Calculated properties

r2SCAN with HSE06 band edges predicts that Al on Ge's site in diamond-cubic Ge (Fd-3m) (remark: this method missed its lab check) has a highest stable charge q of 0.00 e and a lowest thermodynamically stable charge state of -1 e.
BEEF-vdW on rescaled rev-vdW-DF2 geometries predicts that substitutional W on one Si site 4.4 Å below the Si-terminated C54-TiSi$_2$(111) surface (shortest axis a, longest axis c) (remark: the same calculation in rev-vdW-DF2 missed its lab check on pure metals; the clean surface is partly reconstructed) has an energy to replace one silicon atom with tungsten using the elemental solids as reservoirs of 1.96 eV.
r2SCAN + T-matrix and Boltzmann transport predicts that F on O's site in alpha-Al2O3 (R-3c) (charge +1, no free-carrier scattering, 1e20 defects/cm³, averaged over directions) (remark: this method missed its lab check on dopants that give free carriers; the defect's scattering is probably a little low) has a LTC at room temperature with a 20 nm boundary MFP of 12.4 W m-1 K-1, a LTC at room temperature with a 100 nm boundary MFP of 20.9 W m-1 K-1 and a LTC at room temperature with a 1000 nm boundary MFP of 31.1 W m-1 K-1.
ωB97M-V//ωB97X-D3(BJ) predicts that the gas-phase reaction MoO2Br2 + Si(OCH3)(OSiH3)3 → MoO2(CH3O)Br + SiBr(OSiH3)3 (second reactant: a molecular model of a methoxy group; surface modeled: silica) (remark: not checked against measurements) has a reaction enthalpy ΔH$_r$ (298 K) of 32.1 kJ/mol, a reaction Gibbs energy Δ$_r$G at 100 °C and 1 bar of 28.6 kJ/mol, a reaction Gibbs energy Δ$_r$G at 200 °C and 1 bar of 27.7 kJ/mol, a reaction Gibbs energy Δ$_r$G at 300 °C and 1 bar of 26.7 kJ/mol and a reaction Gibbs energy Δ$_r$G at 400 °C and 1 bar of 25.7 kJ/mol.
CCSD(T)//ωB97X-D3(BJ) predicts that the dissociation of gaseous GaF into Ga and F atoms (remark: not checked against measurements) has a ΔE$_{diss}$(0 K) of 5.99 eV.
B3LYP-D4/C-PCM with no outer waters gives [V(NH$_3$)(H$_2$O)$_5$]³⁺ in aqueous solution (octahedral, S = 1) an O–H distance for the bond involving the most positive hydrogen atom of 0.973 angstrom, an E$_{ZPE}$ of 428.3 kJ/mol and a coordination number of V of 6.
PBEsol on rescaled r2SCAN geometries predicts that one oxygen atom captured by a single vacancy in tungsten (Pm$\bar{3}$n, #223) (the lowest of the inequivalent W sites, O next to 4 W, including the vacancy's formation, O taken from O2 gas) (remark: not checked against measurements) has a heat of solution without zero-point correction of 1.58 eV and a heat of solution with the ZPE correction calculated in r2SCAN of 1.60 eV.
scalar-relativistic PBE0 gives a two-atom system of uncharged Ne and Na in free space (vs. E$_{cm}$, classical scattering on the repulsive part of V(r), lowest state found) (remark: not checked against measurements) a transport cross-section σ$_{tr}$ at E = 100 eV of 2.25 Å², a transport cross-section σ$_{tr}$ at E = 300 eV of 1.05 Å², a transport cross-section σ$_{tr}$ at E = 1000 eV of 0.437 Å² and a transport cross-section σ$_{tr}$ at E = 3000 eV of 0.172 Å².